Simulation summary

the F-43m SiGe host with nitrogen incorporated at 1.56% of the silicon lattice positions (3.7×10²⁰ cm⁻³) (chemically ordered alloy, periodic neutral impurities, r2SCAN lattice of the undoped host, spin-orbit coupling neglected) was studied in r2SCAN meta-GGA (remark: not checked against measurements), where its calculated mean in-gap impurity-band position ⟨E_IB⟩ − E_VBM equals 0.39 eV, its calculated offset from the valence band maximum to the bottom of the in-gap dopant band equals 0.00 eV, its calculated energy above the VBM of the top of the impurity band in the bandgap equals 0.54 eV, its occupied fraction of the impurity-derived gap states equals 50 %, its percentage nitrogen character of the dopant-induced band in the gap equals 13 % and its weight of the in-gap impurity band on the neighbors of N equals 34 %. Within LAK on r2SCAN geometries, Ia-3 In2O3 containing 1.9×10²¹ Sb atoms/cm³ in place of 6.25% of the In atoms (ordered array of neutral impurities, 6 nearest-neighbor O, pure host's r2SCAN lattice, spin-orbit coupling neglected) (remark: not checked against measurements) is found to have a calculated mean in-gap impurity-band position ⟨E_IB⟩ − E_VBM of 2.21 eV, a calculated offset from the valence band maximum to the bottom of the in-gap dopant band of 1.34 eV, a calculated energy above the VBM of the top of the impurity band in the bandgap of 2.43 eV, an occupied fraction of the impurity-derived gap states of 100 %, a percentage antimony character of the dopant-induced band in the gap of 30 % and a weight of the in-gap impurity band on the neighbors of Sb of 45 %. Within LAK on r2SCAN geometries, SiGe (F-43m) with N on 3.12% of the Si sites (7.3×10²⁰ cm⁻³) (ordered alloy, periodic array of neutral dopants, at the undoped r2SCAN lattice, no spin-orbit coupling) (remark: not checked against measurements) is found to have a calculated mean in-gap impurity-band position ⟨E_IB⟩ − E_VBM of 0.66 eV, a calculated offset from the valence band maximum to the bottom of the in-gap dopant band of 0.16 eV, a calculated energy above the VBM of the top of the impurity band in the bandgap of 0.80 eV, an occupied fraction of the impurity-derived gap states of 50 %, a percentage nitrogen character of the dopant-induced band in the gap of 13 % and a weight of the in-gap impurity band on the neighbors of N of 38 %. Within LAK on r2SCAN geometries, GaN (P63mc) at a doping level of 1.2×10²¹ cm⁻³ (2.78% substitution of N by Te) (regularly spaced neutral dopants, constrained to the pristine r2SCAN cell, no SO coupling) (remark: not checked against measurements; the valence band edge is ill-defined) is found to have a calculated mean in-gap impurity-band position ⟨E_IB⟩ − E_VBM of 0.10 eV, a calculated offset from the valence band maximum to the bottom of the in-gap dopant band of -0.04 eV, a calculated energy above the VBM of the top of the impurity band in the bandgap of 0.29 eV, an occupied fraction of the impurity-derived gap states of 100 %, a percentage tellurium character of the dopant-induced band in the gap of 25 % and a weight of the in-gap impurity band on the neighbors of Te of 9 %. Within TASK on r2SCAN geometries, ZnO (P63mc) at a doping level of 2.6×10²¹ cm⁻³ (6.25% substitution of Zn by Ge) (regularly spaced neutral dopants, constrained to the pristine r2SCAN cell, no SO coupling) (remark: not checked against measurements) is found to have a calculated mean in-gap impurity-band position ⟨E_IB⟩ − E_VBM of 0.89 eV, a calculated offset from the valence band maximum to the bottom of the in-gap dopant band of 0.40 eV, a calculated energy above the VBM of the top of the impurity band in the bandgap of 1.06 eV, an occupied fraction of the impurity-derived gap states of 100 %, a percentage germanium character of the dopant-induced band in the gap of 24 % and a weight of the in-gap impurity band on the neighbors of Ge of 53 %. Within LAK on r2SCAN geometries, 3C-SiC:In (F-43m, [In] = 3.0×10²¹ cm⁻³, 6.25% of Si sites) (regularly spaced neutral dopants, constrained to the pristine r2SCAN cell, no SO coupling) (remark: not checked against measurements; its carriers are neither clearly free nor bound; the valence band edge is ill-defined) is found to have a calculated mean in-gap impurity-band position ⟨E_IB⟩ − E_VBM of 0.06 eV, a calculated offset from the valence band maximum to the bottom of the in-gap dopant band of -0.19 eV, a calculated energy above the VBM of the top of the impurity band in the bandgap of 0.29 eV, an occupied fraction of the impurity-derived gap states of 60 %, a percentage indium character of the dopant-induced band in the gap of 13 % and a weight of the in-gap impurity band on the neighbors of In of 35 %. Within TASK on r2SCAN geometries, Sn-doped ZnO (P63mc, 2.08% of Zn sites substituted, 8.8×10²⁰ cm⁻³) (regularly spaced neutral dopants, constrained to the pristine r2SCAN cell, no SO coupling) (remark: not checked against measurements) is found to have a calculated mean in-gap impurity-band position ⟨E_IB⟩ − E_VBM of 1.99 eV, a calculated offset from the valence band maximum to the bottom of the in-gap dopant band of 1.55 eV, a calculated energy above the VBM of the top of the impurity band in the bandgap of 2.10 eV, an occupied fraction of the impurity-derived gap states of 100 %, a percentage tin character of the dopant-induced band in the gap of 23 % and a weight of the in-gap impurity band on the neighbors of Sn of 44 %. Within TASK on r2SCAN geometries, the F-43m GaAs host with carbon incorporated at 3.12% of the gallium lattice positions (6.9×10²⁰ cm⁻³) (regularly spaced neutral dopants, constrained to the pristine r2SCAN cell, no SO coupling) (remark: not checked against measurements) is found to have a calculated mean in-gap impurity-band position ⟨E_IB⟩ − E_VBM of 1.24 eV, a calculated offset from the valence band maximum to the bottom of the in-gap dopant band of 0.62 eV, a calculated energy above the VBM of the top of the impurity band in the bandgap of 1.39 eV, an occupied fraction of the impurity-derived gap states of 50 %, a percentage carbon character of the dopant-induced band in the gap of 19 % and a weight of the in-gap impurity band on the neighbors of C of 33 %.